According to rev-vdW-DF2, the reaction Ru(C2H5)Cp(CO)2* → Ru(cyclo[CCHCHCHCH])(C2H5)(CO)2* + H* on Ru(10-15) precovered with 8.9 CO per nm² (slab cell with a surface area of 1.69 nm²) (remark: the barrier may be far too high, as the path may not begin at the reactant's lowest pose) has a length of the breaking C-H bond in the transition state of 1.55 Å, a transition-state imaginary-mode wavenumber with immobile slab atoms, sign dropped of 863 cm^-1, a net atomic Bader charges summed over the adsorbate in the transition state of -0.39 e and a ZPE correction to E_a,fwd of -0.16 eV.
At the rev-vdW-DF2 level, the dissociation of adsorbed HCHO into adsorbed HCO and H on CO-precovered Ir(111) (7.8 CO per nm²) (slab cell with a surface area of 1.03 nm²) (remark: the layer rearranges into a higher form than its reference, and a lower one may exist; the saddle is mainly another motion than the bond's breaking) shows a length of the breaking C-H bond in the transition state of 1.17 Å, a transition-state imaginary-mode wavenumber with immobile slab atoms, sign dropped of 154 cm^-1, a net atomic Bader charges summed over the adsorbate in the transition state of -0.39 e and a ZPE correction to E_a,fwd of -0.06 eV.
At the rev-vdW-DF2 level, the dissociation of adsorbed (CH3)3CNH2 into adsorbed CH3C(CH2)(CH3)NH2 and H on CO-precovered Mo(110) (10.7 CO per nm²) (slab cell with a surface area of 1.12 nm²) shows a length of the breaking C-H bond in the transition state of 1.58 Å, a transition-state imaginary-mode wavenumber with immobile slab atoms, sign dropped of 1066 cm^-1, a net atomic Bader charges summed over the adsorbate in the transition state of -0.08 e and a ZPE correction to E_a,fwd of -0.08 eV.
According to rev-vdW-DF2, the reaction cyclo[CH2CH2CH2CHCHCH]* → chd* + H* on Al/Ru-terminated RuAl(110) (chd: 1,3-cyclohexadiene) has a length of the breaking C-H bond in the transition state of 1.50 Å, a transition-state imaginary-mode wavenumber with immobile slab atoms, sign dropped of 684 cm^-1, a net atomic Bader charges summed over the adsorbate in the transition state of -0.51 e and a ZPE correction to E_a,fwd of -0.10 eV.